r²SCAN+rVV10 run on fluorinated (010)-oriented beta-phase Ga2O3, fluorine areal density 11.6×10¹⁴ cm⁻², ligand transfer F* + SiCl4 → Cl* + SiFCl3, which hands Cl to a top Ga atom (originally bonded to 3 F and 2 O), 1.37 nm² slab cell (remark: the surface is metastable, as it has a lower form) finished: Bader charge of the reacting Ga atom at the transition state = 2.04 e, Bader charge of the reacting F atom at the transition state = -0.86 e, Bader charge of the reacting Si atom at the transition state = 3.04 e, Bader charge of the reacting Cl atom at the transition state = -0.57 e
r²SCAN+rVV10 run on otherwise clean (11-20)-oriented GaN surface, reaction H2(g) + C2H5* → H* + C2H6(g) (exchange with a surface group; the molecule's H atom bonds to the surface group's C atom, and the rest of the molecule stays on the surface) at a surface Ga atom, N-H at a neighbouring site, 1.14 nm² periodic surface cell finished: Bader charge of the reacting Ga atom at the transition state = 1.61 e, Bader charge of the reacting C atom at the transition state = -0.38 e